First-principles data

Cs12K3Au4 (space group Im-3m) / revTPSS / E_form 0.00 eV/atom
PtCrSbO6 (space group P4_2nm) / r2SCAN+U / E_form -1.57 eV/atom
In2HfS3 (space group P2_1/m) / hybrid DFT (HSE06) / E_form -1.05 eV/atom
LaMnSbO6 (space group P312) / DFT (r2SCAN) / E_form -2.43 eV/atom
SbO2(OH) (space group P2_1/c) / DFT (r2SCAN) / E_form -1.30 eV/atom
TlY3O6 (space group R-3) / DFT (r2SCAN) / E_form -3.07 eV/atom
Ga2Si2O7 (space group P21/c) / DFT (r2SCAN) / E_form -2.56 eV/atom
Nb6Mo5Ru (space group Immm) / DFT (r2SCAN) / E_form -0.19 eV/atom
Cs2HfTe3 (space group Cmcm) / DFT (r2SCAN) / E_form -1.25 eV/atom
Lu2ZrO5 (space group C2/c) / DFT (r2SCAN) / E_form -3.75 eV/atom
alpha-gold monoselenide / rev-vdW-DF2 / E_form -0.05 eV/atom [expt.: AuSe (α, C2/m): formation enthalpy = -0.0412 eV/atom (298 K)]
Y2Co3 (space group Cmce) / r2SCAN+rVV10 / E_form -0.10 eV/atom